First-principles data

crystal; system; method; min. d(N–Rh), adsorbate N to surface Rh [Å]
NH2/Rh(111), clean surface; molecular adsorption, coverage 1.01 nm⁻²; vdW-DF2; 2.12